formula	symmetry	experiment	functional	formation energy from the elements [eV/atom]
CrAl3	Pm-3m	CrAl3 (phase not stated): formation enthalpy = -12 kcal/mol (298 K)	r²SCAN	-0.17
IrLiF6	#148	-	r²SCAN	-2.09
Na2CuF4	P21/c	-	r²SCAN+U	-2.54
Cu11O26As6	#2	-	r²SCAN+U	-1.12